First-principles data

compound & space group & system & functional & remark & result & lab value \\
\hline
Co$_{2}$CuHf$_{3}$ & P4/mmm, tetragonal & - & LAK & - & DOS near E$_{F}$ (about ±0.2 eV) 0.820 states/eV per atom & - \\
AgSe$_{4}$Sr$_{2}$Y & P2/m, monoclinic & under 4 GPa & vdW-DF-cx & - & volume 25.2 Å^3/atom & - \\
PtS$_{2}$Se$_{2}$Sn & C2/m, monoclinic & uniaxial [001] strain of -0.8% & r²SCAN+D3(BJ) & - & unit-cell edge length a 13.35 Å; lattice constant b 3.676 Å; c-axis lattice parameter 6.295 Å; density 6.402 g/cm³; average nearest-neighbor distance 2.473 Å; smallest first-neighbour distance of sulfur 2.413 Å & - \\
ThSi2-type Si$_{2}$Y & I4$_{1}$/amd, tetragonal & (001) plane strained biaxially by +1.5%, remaining dimensions unchanged & hybrid DFT (HSE06) & without LO-TO splitting & ω$_{max}$(Γ) 415 cm^-1 & - \\
InGaAl2O6 & R3m & - & AM05 & doubtful & directionally averaged hole effective mass (harmonic mean) 1.687 m_0 & - \\
CdTe & - & +3.38% [001]/[110] shear strain & r²SCANh & - & calculated band gap 1.55 eV & unstrained CdTe (β, F-43m): band gap = 1.44 eV (300 K) \\
GeMgN$_{4}$Sc$_{2}$ & I-42m, tetragonal & - & RS-DDH & - & calculated direct gap E$_{g}$,dir 4.582 eV & - \\
LaS$_{6}$SbSn & P312, trigonal & - & hybrid DFT (HSE06) & - & formation energy per atom -0.76 eV/atom & - \\
ordered Na$_{0.5}$Li$_{1.5}$BF$_{5}$ & C2/m, monoclinic & (001)-plane biaxial strain: -0.5% & DFT (PBEsol) & - & volume 10.9 Å^3/atom & - \\
CSi$_{3}$ & P-6m2, hexagonal & (0001) plane strained biaxially by +2.25%, remaining dimensions unchanged & PET-OMat-S (machine-learned potential) & without LO-TO splitting & ω$_{max}$(Γ) 727 cm^-1 & - \\
Cs2SrH4 & I4/mmm & - & hybrid DFT (HSE06) & - & volume 26.4 Å^3/atom & - \\
Ir$_{2}$NiRh & I-4m2, tetragonal & - & r²SCAN+rVV10 & - & calculated band gap 0.00 eV & - \\